First-principles data

orthorhombic ZrSn2 [#70], (001) slab by DFT-r2SCAN -> E_surf 0.7 J/m^2
triclinic Fe3Al2Si3 [#2], (011) slab, spin polarisation off by DFT-r2SCAN -> E_surf 2.1 J/m^2
tetragonal ordered Ge0.125Si0.875 [#121], (116) slab by r2SCAN+rVV10 -> E_surf 1.6 J/m^2
orthorhombic HfFeCo [#74], (112) slab by DFT-r2SCAN -> E_surf 2.6 J/m^2
trigonal Rb2BaO2 [#164], (0001) slab by r2SCAN+rVV10 -> E_surf 0.1 J/m^2
monoclinic CuMg2InSe4 [#8], (31-3) slab by r2SCAN+rVV10 -> E_surf 0.6 J/m^2
monoclinic U3Hf5C8 [#12], (001) slab by DFT-PBEsol -> E_surf 1.4 J/m^2
rhombohedral Cs4Mg3GeI12 [#166], (01-12) slab, differently terminated by r2SCAN+rVV10 -> E_surf 0.3 J/m^2
monoclinic BiGeSe2I [#12], (20-1) slab by r2SCAN+D4 -> E_surf 0.3 J/m^2
monoclinic Sr6Sn2O [#14], (001) slab by DFT-r2SCAN (remark: may be polar) -> E_surf 0.6 J/m^2
tetragonal PZT 75/25 [#107], (001) slab by DFT-r2SCAN -> E_surf 0.7 J/m^2
tetragonal NiPd3 [#129], (203) slab by DFT-r2SCAN -> E_surf 1.8 J/m^2
hexagonal La2RuAl3 [#194], (11-22) slab by DFT-r2SCAN -> E_surf 1.2 J/m^2
orthorhombic silver metaantimonate [#63], (041) slab by DFT-r2SCAN (remark: may be polar) -> E_surf 0.9 J/m^2
rhombohedral Ti2CBi [#166], (0001) slab by r2SCAN+rVV10 -> E_surf 0.9 J/m^2
rhombohedral Fe5NiAl4 [#160], (11-20) slab by DFT-r2SCAN -> E_surf 1.9 J/m^2
Zn8FeGa3O9N3 [P1], (110) surface by DFT-r2SCAN -> E_surf 1.2 J/m^2
monoclinic Fe2Al3 [#12], (301) slab by DFT-r2SCAN -> E_surf 1.6 J/m^2
hexagonal Pt4Cu3 [#194], (0001) slab by DFT-r2SCAN -> E_surf 1.0 J/m^2
Cs2Hf6P3Te6 [P-31m], (0001) surface by r2SCAN+rVV10 -> E_surf 0.3 J/m^2
triclinic LaBN2 [#2], (011) slab by DFT-r2SCAN -> E_surf 1.2 J/m^2
orthorhombic RuBi2 [#58], (001) slab by r2SCAN+rVV10 -> E_surf 1.1 J/m^2
monoclinic LaZr3N5 [#10], (001) slab by DFT-r2SCAN -> E_surf 0.8 J/m^2
CrB-type tungsten monoboride, (010) slab by DFT-PBEsol -> E_surf 2.9 J/m^2
rhombohedral magnesium hafnate [#161], (02-21) slab by DFT-r2SCAN -> E_surf 2.0 J/m^2
orthorhombic TiIr [#63], (001) slab by DFT-r2SCAN -> E_surf 2.4 J/m^2
monoclinic Cd3Se2S [#9], (13-3) slab by r2SCAN+rVV10 -> E_surf 0.5 J/m^2
tetragonal nickel monosulfide [#84], (110) slab, spin polarisation off by DFT-r2SCAN -> E_surf 1.0 J/m^2
orthorhombic ScTi5N4 [#47], (011) slab by DFT-r2SCAN -> E_surf 2.4 J/m^2
In4Al5Sb9 [I-4m2], (310) surface by r2SCAN+rVV10 (remark: may be polar) -> E_surf 0.8 J/m^2
rhombohedral V4Mo3Tc [#166], (11-23) slab by DFT-r2SCAN -> E_surf 3.3 J/m^2
monoclinic OsIrSiP7 [#7], (010) slab by DFT-r2SCAN -> E_surf 1.6 J/m^2